We ran r²SCAN on alpha-quartz SiO₂ and found that its energy relative to the P6422 structure is -8.24 meV/atom.
We ran PBEsol on TiO₂ (P3₂21) and found that its energy relative to the P6422 structure is -0.01 meV/atom.